DFT results

Crystal  Space group  Case  Method  Remark  Surface energy [J/m2]
RbMgAgTe2  I-4m2  (100)-oriented surface, 11.2 Å thick film  DFT (LDA)  doubtful: it includes the strain energy of another functional's geometry  0.49